DFT results

With B2GP-PLYP-D3(BJ)//ωB97X-D3(BJ), we obtain for the vapor-phase elimination of atomic Br from CBrI3 to give CI3 (remark: not checked against measurements) a bond dissociation energy at 0 K of 2.20 eV.
With r²SCAN+rVV10, we obtain for cluster of 5 Sb atoms on freestanding single-layer MoS2 with one S vacancy per 16 top-layer S sites (lowest-energy 3D or upright configuration) a shortest Sb-Sb distance within the cluster of 2.83 Å, a shortest distance to a surface Mo atom of 2.75 Å, a net Bader charge on the cluster of 0.40 e, a net Hirshfeld spin moment on the cluster of 0.5 μB and an adhesion energy against the free cluster frozen in this shape (positive if bound) of 2.65 eV.
With GGA-PBEsol, we obtain for scandium-doped wurtzite AlN (33.3% of cation sites) ((0001) layer biaxially strained by 0%, one quasi-random Al32Sc16N48 structure, one polar domain) (remark: not checked against measurements) an elastic constant C11 of 297 GPa, an elastic constant C12 of 149 GPa, an elastic constant C13 of 133 GPa, an elastic constant C33 of 185 GPa and an elastic constant C44 of 98 GPa.
Calculations on gaseous LaCl (name: lanthanum monochloride) with PBE0-D3(BJ)//ωB97X-D3(BJ) (remark: a ground state's spin is unsure; not a one-electron transition, so may not be a spectrum's first strong band) yield a vertical ionization energy of 5.70 eV.
Calculations on a pair of neutral Pt and Au atoms in vacuum (energies in the center-of-mass system, classical scattering by the repulsive branch of the lowest state identified) with scalar-relativistic LDA (remark: not checked against measurements) yield a momentum-transfer cross section (at 100 eV) of 5.70 Å², a momentum-transfer cross section (at 300 eV) of 3.84 Å², a momentum-transfer cross section (at 1000 eV) of 2.30 Å² and a momentum-transfer cross section (at 3000 eV) of 1.35 Å².
Calculations on gaseous Ni(MeCp)F (name: fluoro(methylcyclopentadienyl)nickel) with B2GP-PLYP-D3(BJ)//ωB97X-D3(BJ) (remark: not checked against measurements) yield a vertical ionization energy of 8.71 eV and an adiabatic ionization energy of 8.45 eV.
Calculations on the gas-phase reaction MoCl5 + SiH3NHSiH3 → Mo(N(SiH3)2)Cl4 + HCl (second reactant: a molecular model of an imide bridge; surface modeled: silicon nitride) with transition-state theory with Eckart tunneling on ωB97M-V//ωB97X-D3(BJ) (ωB97X-V for some structures) (remark: not checked against measurements) yield a log10 of the reaction probability per collision (100 °C, high-pressure limit) of -11.5, a log10 of the reaction probability per collision (200 °C, high-pressure limit) of -10.5, a log10 of the reaction probability per collision (300 °C, high-pressure limit) of -9.8 and a log10 of the reaction probability per collision (400 °C, high-pressure limit) of -9.2.
With PBEsol ΔSCF on r²SCAN+rVV10 geometries, we obtain for a surface Hf atom (bonded to 6 O, and to O of the adsorbate; 1.3 Å below the adsorbate-free surface's top heavy atom) beside intact adsorbed CO2 on clean m-HfO2(-111) (θ = 0.76 nm⁻²) (remark: its lab check passed, but had no case like this; less sure for a transition metal in a compound) a core-level Hf 4f7/2 binding-energy shift (relative to the substrate's own line) of 0.11 eV.
With r²SCAN+rVV10, we obtain for Al,Si-codoped t-HfO2 (P42/nmc) with 12.5% Al and 6.25% Si on the cation sublattice and 3.12% of O sites vacant for charge compensation (cell and ions relaxed to zero stress, single Hf26Al4Si2O62 SQS cell) (remark: this method missed its lab check; the tetragonal cell is distorted, and is tetragonal only on average) a mean static permittivity (at fixed strain) of 25.4, a lowest principal static permittivity (at fixed strain) of 18.0, a middle principal static permittivity (at fixed strain) of 24.7 and a highest principal static permittivity (at fixed strain) of 33.6.
With ωB97M(2) with measured sublimation enthalpies, we obtain for the reaction Ir(acac)3(g) + 9/2 Zn(C2H5)2(g) → Ir(s) + 9/2 Zn(g) + 27/2 C2H4(g) + 6 CO(g) + 6 H2(g) (acac: acetylacetonate) (remark: the same calculation in ωB97M-V missed its lab check) a reaction enthalpy at 298 K of 16.97 eV.
With HSE06-D3(BJ)//r²SCAN+rVV10, we obtain for the reaction [C6H6N]* + Mo(C6H6)2 → [C6H6N]Mo(C6H6)* + C6H6 at a full inhibitor layer of aniline (bound by aniline + OH* → C6H6N* + H2O; 4.5 per nm²), less one molecule per cell, on amorphous Al2O3 with 7.2 OH/nm² (1.11 nm² supercell) (remark: not checked against measurements; from a constrained structure, not a true saddle; one patch of a glass that a learned potential made; the slab has a lower form; the true top may be higher) an activation barrier (from the adsorbed state) of 2.73 eV.
With LAK + Boltzmann transport with a constant mean free path, we obtain for NbSn2 (Fddd) (relaxed using the r2SCAN functional, a the shortest axis and c the longest) (remark: the same calculation in r2SCAN missed its lab check; a component's sign depends on the scattering that is assumed) an ordinary weak-field Hall coefficient at 295 K (negative if electron-like) (field along a) of -1.43 ×10⁻¹⁰ m³/C, an ordinary weak-field Hall coefficient at 295 K (negative if electron-like) (field along b) of 2.95 ×10⁻¹⁰ m³/C, an ordinary weak-field Hall coefficient at 295 K (negative if electron-like) (field along c) of -3.20 ×10⁻¹⁰ m³/C and an ordinary weak-field Hall coefficient at 295 K (negative if electron-like) (averaged over directions) of -0.560 ×10⁻¹⁰ m³/C.
Calculations on the reaction O(surface) + 2 HF(g) → 2 F(surface) + H2O(g) on initially clean α-MoO3(010) after 1:2 replacement of oxygen by fluorine (7.0 O nm⁻² replaced) (1.29 nm² surface cell) with r²SCAN+rVV10 (remark: not checked against measurements; a rebuilt layer, which a real surface needn't reach; the slab may be too thin) yield a mean reaction energy (from zero up to this coverage) of -0.47 eV and a mean reaction energy (from 5.4 per nm² up to this coverage) of -0.46 eV.
With LAK on r²SCAN geometries, we obtain for SiGe (F-43m) with N on 1.56% of the Ge sites (3.7×10²⁰ cm⁻³) (ordered alloy, periodic array of neutral dopants, at the undoped r2SCAN lattice, site symmetry 3m, no spin-orbit coupling) (remark: not checked against measurements) a magnetic moment per dopant of 1 μB, a magnetic moment on N of 0.06 μB and a magnetic moment on N's neighbors of 0.27 μB.
Calculations on rutile TiO2 with 1 Ti replaced by Mg and 1 oxygen vacancy in a supercell of 8 formula units ((001) epilayer, 0% biaxial strain, most stable atomic arrangement identified, sp. gr. Cm, ideal rutile crystal axes chosen so that a ≤ b) with PBEsol on r²SCAN+rVV10 geometries (remark: not checked against measurements) yield a mean Born effective charge of Mg along a of 2.36 e, a mean Born effective charge of Mg along b of 2.36 e, a mean Born effective charge of Mg along c of 2.37 e, a mean Born effective charge of Ti along a of 5.50 e, a mean Born effective charge of Ti along b of 5.50 e and a mean Born effective charge of Ti along c of 6.42 e.
Calculations on atomic H adsorbed on GaAs(100)-(2×2), ending in As-S pairs (θ = 0.78 nm⁻²) with r²SCAN+rVV10 in VASP (remark: not checked against measurements; a bond of the surface opens) yield an adsorption energy (negative if bound) of -1.98 eV and an adsorption energy (against half a free H2 molecule) of 0.35 eV.